## MgCdZn4S4Se2 in C222
GGA-PBE results
effective mass of electrons: 0.15 m_e

## MoSSe in Pm, Sb substituting for Se (site 2 of 4), 1 in 8
PBE+D3(BJ) results
unit-cell parameter a: 5.583 Å
unit-cell parameter b: 3.225 Å
cell parameter along the c axis: 12.37 Å
average bond length at the dopant site (3 nearest neighbors): 2.726 Å
lattice volume change on a per-atom basis: 0.327 %

## zinc blende Sn0.5Ge0.5, (110) facet, 8.6 Å layer with hydrogen surface passivation
r²SCAN results
calculated minimum direct band gap: 1.123 eV

## RhCo2 in P-6m2, No. 187, Au_Co center (site 3 of 5), with 12.5% gold
GGA-PBE results
mean density of states in a window of roughly ±0.4 eV centred on EF: 1.115 states/eV per atom
spin polarization near the Fermi level: -33.15 %
total magnetic moment per cell: 14.98 Bohr magnetons
maximum atom-resolved spin moment: 1.959 Bohr magnetons

## Ir5Sn7 in I4mm, No. 107
rSCAN results
remark: doubtful
mean density of states in a window of roughly ±0.4 eV centred on EF: 0.312 states/eV per atom

## A-type scandium(III) oxide, (0001) facet, thickness t = 5.5 Å
r²SCAN results
E_surf: 0.65 J/m2

## C40 niobium disilicide, (0001) facet, thickness t = 8.8 Å
DFT-LDA results
remark: doubtful: it includes the strain energy of another functional's geometry
E_surf: 2.60 J/m2

## MnVFe2Co2Si2 in P-4m2, No. 115
GGA-PBE results
V/N: 11.1 A^3/atom

## YAlIn2N4 in Cmmm, No. 65
PET-OMat-S (machine-learned potential) results
V/N: 12.3 A^3/atom

## MgCd3Zn2O6 in P3m1, No. 156
HSE06+D3(BJ)-ATM results
calculated bandgap: 1.83 eV

## lithium vanadium oxyfluoride in C2/m, No. 12
r²SCAN+D3(BJ) results
V/N: 8.1 A^3/atom

## InAl2Sb3 in I-4m2, No. 119, (100) facet, thickness t = 8.9 Å
HSE results
ionisation energy: 5.15 eV